Calculated properties

monoclinic CoGePt3Si3 (Pm), under 16 GPa | TPSS | average DOS within approximately ±0.2 eV of the Fermi level: 0.247 states/eV per atom
orthorhombic Ga2LaNi (Cmmm) | PBE | average DOS within approximately ±0.2 eV of the Fermi level: 0.689 states/eV per atom
tetragonal Cu2Si4VY (P4mm) | LAK | average DOS within approximately ±0.2 eV of the Fermi level: 0.322 states/eV per atom
Sc2Al (P63/mmc), on the lattice of Sc2In | AM05 | average DOS within approximately ±0.2 eV of the Fermi level: 1.250 states/eV per atom
orthorhombic Fe2NiPt (Pmmm) | PBEsol | average DOS within approximately ±0.2 eV of the Fermi level: 0.636 states/eV per atom | average electron speed at the Fermi level: 3.977 10⁵ m/s | DOS spin polarization near EF: -40.91 % | maximum local spin moment: 2.671 μB
Hg3SeTe2 (P-3m1) | PBE (remark: doubtful) | average DOS within approximately ±0.2 eV of the Fermi level: 0.515 states/eV per atom
orthorhombic N3TaVW (Amm2), +1.2% uniaxial deformation along [001] | PBEsol | average DOS within approximately ±0.2 eV of the Fermi level: 0.408 states/eV per atom | ΔE vs. the undeformed cell: 2.496 meV/atom | uniaxial tensile stress (negative in compression): 6.892 GPa
LiRhAl2 (Fm-3m) | PBEsol | average DOS within approximately ±0.2 eV of the Fermi level: 0.369 states/eV per atom | average electron speed at the Fermi level: 8.196 10⁵ m/s | direction-averaged Drude plasma frequency: 7.193 eV | product of resistivity and electron mean free path, averaged over directions: 8.310 10⁻¹⁶ Ω m²
orthorhombic ordered W0.5Mo0.5Ni (Pmm2), under biaxial strain of +0.8% in the (100) plane | PBEsol | average DOS within approximately ±0.2 eV of the Fermi level: 0.850 states/eV per atom | ΔE vs. the undeformed cell: 2.327 meV/atom | half-trace of the in-plane stress tensor (compression negative): 3.828 GPa
tetragonal Ag2AlLi (P4/mmm), under biaxial strain of +0.5% in the (001) plane | PBE+SOC | average DOS within approximately ±0.2 eV of the Fermi level: 0.256 states/eV per atom | average electron speed at the Fermi level: 12.03 10⁵ m/s
orthorhombic Co2NiPt (Cmmm) | r²SCAN | average DOS within approximately ±0.2 eV of the Fermi level: 0.778 states/eV per atom | average electron speed at the Fermi level: 3.978 10⁵ m/s | DOS spin polarization near EF: -62.23 % | maximum local spin moment: 2.047 μB
orthorhombic ordered Ba0.5Ca0.5RuO3 (Amm2) | PBE | average DOS within approximately ±0.2 eV of the Fermi level: 0.458 states/eV per atom | DOS spin polarization near EF: -4.78 % | maximum local spin moment: 1.280 μB
tetragonal Se5TaV (I4mm) | PBE | average DOS within approximately ±0.2 eV of the Fermi level: 0.568 states/eV per atom | DOS spin polarization near EF: 37.46 % | maximum local spin moment: 0.933 μB
cubic AlCuPt (F-43m) | PBEsol | average DOS within approximately ±0.2 eV of the Fermi level: 0.407 states/eV per atom | average electron speed at the Fermi level: 8.935 10⁵ m/s
rhombohedral Bi2Sc2Te3 (R-3m) | PBE+D3(BJ) | average DOS within approximately ±0.2 eV of the Fermi level: 1.045 states/eV per atom
hexagonal close-packed iridium | LDA | average DOS within approximately ±0.2 eV of the Fermi level: 1.134 states/eV per atom